{"formula": "OH-terminated m-HfO₂(-111) (terminal OH: 2.3 nm⁻², bridging OH: 2.3 nm⁻²)", "case": "surface Hf atom (bonded to 6 O, and to N of the adsorbate; 1.8 Å below the adsorbate-free surface's top heavy atom; one of 2 alike) beside the adsorbed product of the step O-Hf(NMe2)3* + H2O → O-Hf(NMe2)2(OH)* + HNMe2 (earlier: Hf(NMe2)4 binds at O-H and loses NMe2 as HNMe2), coverage 0.76 × 10¹⁴ cm⁻²", "xc": "PBEsol ΔSCF on r2SCAN+rVV10 geometries", "remark": "its lab check passed, but had no case like this; the product may have lower forms; less sure for a transition metal in a compound", "E_B(Hf 4f7/2) − E_B(substrate Hf 4f7/2) [eV]": 0.00}
{"formula": "α-cristobalite SiO2(101) with 4.9 single silanols per nm²", "case": "Hf atom (in C8H14HfNO; bonded to O, N and 5 C, and to O of the surface) of the adsorbed product of the step O-Hf(C5H5)(NMe2)2* + MeOH → O-Hf(C5H5)(NMe2)(OMe)* + HNMe2 (earlier: HfCp(NMe2)3 binds at O-H and loses NMe2 as HNMe2), coverage 0.61 per nm²", "xc": "r2SCAN ΔSCF on r2SCAN+rVV10 geometries", "remark": "not checked against measurements; the product may have lower forms; less sure for a transition metal in a compound", "Hf 4f7/2 core-electron binding energy shift (ΔCEBE) from Hf attached to 3 N and 5 C in gaseous (C5H5)Hf[N(CH3)2]3 [eV]": 1.10, "initial-state part of the Hf 4f7/2 shift (relative to Hf bonded to 3 N and 5 C in gaseous HfCp(NMe2)3) [eV]": 1.37, "final-state (screening) part of the Hf 4f7/2 shift (relative to Hf bonded to 3 N and 5 C in gaseous HfCp(NMe2)3) [eV]": -0.27}